Simulation summary

bare Mo(110) surface, reaction Mo(NtBu)2(NMe2)2 → Mo(NtBu)(NMe2)2* + NtBu* (Mo(NtBu)2(NMe2)2 = bis(tert-butylimido)bis(dimethylamido)molybdenum) at a full inhibitor layer of acetic acid (bound by AcOH → C2H3O* + O* + ½ H2; 3.9 per nm²), 1.54 nm² supercell / optB88-vdW//r²SCAN+rVV10 (remark: not checked against measurements; the inhibitors move aside, over an unknown barrier) / energy of the adsorbed products relative to the separated reactants: -0.95 eV
atomic Cl on the Si-terminated C54-TiSi2(111) surface, axes a < b < c, 1.5 Cl atoms/nm², most stable site / r²SCAN+rVV10 on rescaled rev-vdW-DF2 geometries (remark: the same calculation in rev-vdW-DF2 missed its lab check on pure metals; the clean surface is partly reconstructed) / adsorption energy (Cl taken from gaseous HCl minus ½ H2, negative if exothermic): -1.00 eV
non-crystalline In-Zn oxide of metal composition In:Zn = 1:2, Zn atom (neighbours O at 1.91, 1.92 and 1.96 Å; H at 1.78 Å; nearest metal In at 2.97 Å; 1.78 Å from the defect) at an O vacancy holding two H (charge 0; as two H on metals; the missing O was bonded to 2 In and 2 Zn; nearest metals Zn at 1.9 Å, In at 2.1 Å, In at 2.2 Å, Zn at 3.0 Å and Zn at 3.3 Å) / HSE06 ΔSCF on r²SCAN geometries (remark: not checked against measurements; a learned potential made the glass) / Zn 2p chemical shift in binding energy, referenced to the average of all Zn sites in the defect-free film: 0.31 eV
gaseous NbF5(PH3), name: pentafluoro(phosphine)niobium / ωB97M-V//ωB97X-D3(BJ) (remark: DFT may falsely share the charge between the ion's pieces) / energy of the optimised cation (weakly bound fragments) relative to the cation at the neutral geometry: -2.08 eV